Computed values

## WCrRu2N4 (P3m1)
GGA-PBEsol results
remark: not the ground state
electronic DOS in a window of about ±0.2 eV centered on the Fermi energy: 0.696 states/eV per atom
spin polarisation near the Fermi level: 19.99 %
largest on-site spin moment: 1.784 μB

## HfNbC2 (P4/mmm)
RPBE results
electronic DOS in a window of about ±0.2 eV centered on the Fermi energy: 0.305 states/eV per atom
⟨vF⟩: 6.984 10⁵ m/s
G_Hill: 191.8 GPa
VRH Young's modulus: 462.4 GPa
single-crystal elastic constant C11: 506.6 GPa
single-crystal elastic constant C12: 157.8 GPa